r2SCAN+rVV10 predicts that a Ge substitutional on In in CsCl-type InRh (Pm-3m, cubic) (substitution level 1/16) has a DOS near E<sub>F</sub> (about ±0.4 eV) of 0.522 states/eV per atom.
r2SCAN predicts that a neutral Hg-site vacancy in monoclinic ordered Cd<sub>0.75</sub>Hg<sub>0.25</sub>Se (Pm, monoclinic) (32 atoms/cell) (remark: doubtful: the moment doesn't fit the electron count, so bands are partly filled on this k-mesh) has a calculated largest spacing between adjacent energy levels near the Fermi level of 0.814 eV and a calculated highest occupied to lowest unoccupied eigenvalue gap of 0.000 eV.
PBEsol gives the (010) surface of TiSi (Cmmm) (12.4 Å film) a surface energy σ of 1.38 J/m^2.
mBEEF gives a (110)-oriented tetragonal AuMoTi<sub>2</sub> surface (P4/mmm, tetragonal) (film thickness 11.3 Å) a vacuum work function of 4.32 eV.
AM05 predicts that a (100)-oriented orthorhombic InNi<sub>5</sub> surface (Cmmm, orthorhombic) (film thickness 5.5 Å) has a net spin moment of 0.33 μB per atom.
HSE06 gives a (11-20)-oriented rhombohedral SnInBr<sub>3</sub> surface (R3c, rhombohedral) (film thickness 15.9 Å) a calculated E<sub>gap</sub> of 2.59 eV.
PBEsol gives a Zr substitutional on Nb in trigonal NbS (P3m1, trigonal) (substitution level 1/18) a DOS near E<sub>F</sub> (about ±0.4 eV) of 0.573 states/eV per atom.
HSE06+D3(BJ) predicts that a Fe substitutional on Ta (14-fold site) in tetragonal Ta<sub>2</sub>Se (P4/nmm, tetragonal) (substitution level 1/16) has a DOS near E<sub>F</sub> (about ±0.4 eV) of 0.391 states/eV per atom, a spin polarisation of the electronic states near the Fermi level of 5.80 %, a total spin magnetic moment of the cell of 4.058 Bohr magnetons and a largest local spin magnetic moment μ<sub>spin</sub> of 3.214 Bohr magnetons.
PBEsol predicts that tetragonal PdV (P4/mmm, tetragonal) has an a of 2.652 Å, a lattice parameter c of 3.873 Å, a density of 9.592 g/cc, a ⟨d<sub>NN</sub>⟩ of 2.652 Å and a closest atom–atom distance of 2.652 Å.
revTPSS predicts that hexagonal MoTe<sub>2</sub> (P-6m2, hexagonal) (remark: doubtful) has a m<sub>e</sub>* of 0.61 m0.
PBEsol gives monoclinic Ba<sub>2</sub>Ge<sub>6</sub>Te<sub>7</sub>Se (Cm, monoclinic) a harmonic average of the effective mass of holes over crystal directions of 0.195 m0.
PET-OMAD-S (machine-learned potential) predicts that a (110)-oriented tetragonal AlTa surface (I4<sub>1</sub>/amd, tetragonal) (film thickness 11.1 Å) has a surface energy σ of 2.55 J/m^2.